Computed values

Crystal  Symmetry  System  Theory  Result
In7PAs6  R3  +3% biaxial strain in (11-20), no Poisson relaxation  GFN1-xTB (tight binding)  strain-induced change in total energy 17.29 meV per atom; mean in-plane stress σ_∥ (positive = tensile) 3.144 GPa
fluorite thorium dioxide  -  [001], [110] shear strain component = +1.8%  r2SCAN meta-GGA  strain-induced change in total energy 1.114 meV per atom; shear stress 1.365 GPa
rhenium nitride tetrachloride (ReNCl4)  I4  +2.4% uniaxial deformation along [001]  r2SCAN+rVV10  strain-induced change in total energy 1.807 meV per atom; longitudinal stress in uniaxial tension (+) or compression (−) 1.059 GPa
hexagonal boron nitride  -  +1% uniaxial deformation along [1-100]  GFN1-xTB (tight binding)  strain-induced change in total energy 2.185 meV per atom; longitudinal stress in uniaxial tension (+) or compression (−) 7.616 GPa